Within PBEsol on HSE06 geometries, the Ga_Sn defect in rutile tin dioxide (charge +1, spin 1, about C2v symmetry, nucleus: Sn with 6 O at 2.05 to 2.09 Å, 4.86 Å from the atom with the most spin, mean of 4 alike) (remark: not a gapped ground state in this method; the isotropic part lacks core polarization) is found to have an isotropic ¹¹⁹Sn hyperfine coupling constant A_iso of 13.9 MHz and an A_dip(¹¹⁹Sn) (A∥ = A_iso + 2A_dip) of -0.10 MHz.